When a free-standing (001) slab of monoclinic (P21/c) Hf₀.₅Zr₀.₅O₂ with 2 cation layers (hafnium and zirconium occupying alternate planes, 2 H₂O added to each face of the 27 Å² cell) is calculated with r2SCAN+rVV10 (remark: not checked against measurements; sensitive to the arrangement of H), the avg. cation Bader charge, cation layer no. 1 from higher-vacuum-level surface is 2.66 e and the avg. cation Bader charge, cation layer no. 2 from higher-vacuum-level surface is 2.66 e.
When a free-standing (110) film of 3 cation layers cut from tetragonal (P42/nmc) ZrO2 (indexed on a 3.6 × 3.6 × 5.2 Å cell, bare) is calculated with r2SCAN+rVV10 (remark: not checked against measurements; the film left that phase as it relaxed, and what it became depends on the search), the layer-averaged cation Bader charge (cation layer 1 from the surface, mean of top and bottom) is 2.60 e and the layer-averaged cation Bader charge (cation layer 2 from the surface, mean of top and bottom) is 2.66 e.
We ran r2SCAN+rVV10 on a free-standing (110) slab of polar orthorhombic (Pca21) HfO₂ with 8 cation layers (c-axis polarization, substitution of 2 F for one O on both sides of the slab (1 per side, cell area 36 Å²)) (remark: not checked against measurements) and found that its layer-averaged cation Bader charge (cation layer 1 from the surface, mean of top and bottom) is 2.66 e, its layer-averaged cation Bader charge (cation layer 2 from the surface, mean of top and bottom) is 2.67 e, its layer-averaged cation Bader charge (cation layer 3 from the surface, mean of top and bottom) is 2.66 e and its layer-averaged cation Bader charge (cation layer 4 from the surface, mean of top and bottom) is 2.66 e.